Simulation summary

Q: What does r2SCAN+rVV10 give for perovskite (CaTiO₃)_8 containing 1 substitutional Zn at Ca positions (stress-free cell, symmetry Pm) (remark: not checked against measurements)?
A: The mean bond length of Ca is 2.448 Å, the shortest bond of Ca is 2.286 Å, the effective coordination number of Ca is 7.6, the largest displacement of Ca from its ideal site is 0.36 Å, the mean bond length of Zn is 1.992 Å and the shortest bond of Zn is 1.931 Å.